| Formula | Symmetry | System | Functional | Remark | Energy of substitution [eV] |
|---|---|---|---|---|---|
| LaCoBN | P4/nmm | substitutional C on the B site (CB), 1 of 8 replaced | SevenNet-l3i5 (machine-learned potential) | - | 1.42 |
| Ca2Ni3AlSi4 | P-4m2 | Sn substituting for Al, 1 in 4 | HSE06 | doubtful: it includes the strain energy of another functional's geometry | 0.94 |
| reidite (ZrSiO4) | I4_1/a | substitutional S on the O site (SO), 1 of 16 replaced | WC | doubtful: it includes the strain energy of another functional's geometry | 5.25 |
| Mo4C3Si | Pmm2 | In substituting for Si, 1 in 4 | r2SCAN | - | 4.49 |
| La6AgGa | C2/m | substitutional Pt on the Ag site (PtAg), 1 of 4 replaced | PBEsol | - | -1.50 |
| MoP2 | Cmc2_1 | substitutional Cr on the Mo site (CrMo), 1 of 12 replaced | HSE06 | - | 1.59 |
| Ga8Ge | C2/m | substitutional Zn on the Ga site (ZnGa) (next to 8 Ga and 1 Ge), 1 of 24 replaced | MACE-MPA-0 (machine-learned potential) | doubtful | 0.10 |
| orthorhombic WP2 | - | substitutional Ca on the W site (CaW), 1 of 12 replaced | MACE-MPA-0 (machine-learned potential) | - | 1.91 |
| Cs3RbS2 | P-4m2 | O substituting for S, 1 in 16 | r2SCAN+rVV10 | - | 0.82 |
| PdGeS2Se | C2/m | substitutional Te on the S site (TeS) (2-fold site), 1 of 12 replaced | LDA | doubtful: it includes the strain energy of another functional's geometry | 0.83 |
| chalcopyrite CdSnAs2 | - | substitutional Bi on the Cd site (BiCd), 1 of 8 replaced | LDA | doubtful: it includes the strain energy of another functional's geometry | 1.53 |
| G-phase MnAl12 | - | substitutional Si on the Mn site (SiMn), 1 of 4 replaced | HSE06 | doubtful: it includes the strain energy of another functional's geometry | 1.87 |
| PdPtSb2 | P-3m1 | Si substituting for Sb, 1 in 18 | WC | doubtful: it includes the strain energy of another functional's geometry | -0.58 |
| SrTa4O11 | P6322 | Sc substituting for Ta (site 1 of 2), 1 in 8 | optPBE-vdW | - | 3.83 |
| ilmenite-type NiTiO3 | - | substitutional Al on the Ti site (AlTi), 1 of 8 replaced | r2SCAN | not the ground state | 2.46 |
| K2BaThS4 | P2/m | substitutional La on the Th site (LaTh), 1 of 4 replaced | r2SCAN | - | 1.82 |